Calculated properties

The Sn_Ga–Al_Ga complex in beta-Ga2O3 (charge +1, on the Ga site with 6 O at 1.94 to 2.07 Å, atom: Sn with 6 O at 2.01 to 2.11 Å, part of the defect) was studied in r2SCAN ΔSCF (remark: such values missed their lab check, which had only other elements), where its Sn 3d XPS chemical shift vs. Sn on the Ga site (q = +1) equals 0.03 eV, its initial-state contribution to the Sn 3d core-level shift relative to substitutional Sn on the Ga site in charge state +1 equals 0.02 eV and its final-state screening term in ΔEB(Sn 3d) relative to Sn_Ga(q = +1) equals 0.01 eV. Within HSE06 ΔSCF on r2SCAN geometries, the V_P–Sn_In complex in cubic InP in F-43m (charge 0, atom: Sn with 3 P at 2.60 to 2.64 Å, part of the defect) (remark: such values missed their lab check, which had only other elements; one k-point can split like atoms by about 0.3 eV) is found to have a Sn 3d XPS chemical shift vs. Sn on the In site (q = +1) of -1.25 eV.